Calculated properties

When amorphous SiO2–Ta2O5 (76.5 mol% SiO2, 23.5 mol% Ta2O5) is calculated with r²SCAN (remark: a learned potential made the glass), the formation energy E_f is -2.921 eV/atom.
When amorphous SiO2–Al2O3 (76.5 mol% SiO2, 23.5 mol% Al2O3) is calculated with r²SCAN (remark: a learned potential made the glass), the formation energy E_f is -2.967 eV/atom.
We ran r²SCAN on amorphous SiO2–Y2O3–Al2O3 (74.2 mol% SiO2, 21.4 mol% Y2O3, 4.4 mol% Al2O3) (remark: a learned potential made the glass) and found that its formation energy E_f is -3.230 eV/atom.
When amorphous Ge16Se84 (at.%) is calculated with r2SCAN+D3 (remark: a learned potential made the glass), the formation energy E_f is -0.047 eV/atom.